TiS2 (titanium sulfide), two-dimensional crystal, lattice fixed to that of TiSe2 / PBEsol / mean distance to the nearest neighbour: 2.428 Å / height between the outermost atoms: 2.757 Å / mean distance from the S site to its 3 nearest neighbours: 2.428 Å
orthorhombic Ba2Ta2O7 (barium tantalum oxide) in Imma, No. 74, biaxially strained by +2.25% in the (010) plane, cell otherwise fixed / r2SCAN / mean distance to the nearest neighbour: 2.108 Å / shortest distance from Ta to its first shell of neighbours: 1.950 Å / longest distance from Ta to its first shell of neighbours: 2.066 Å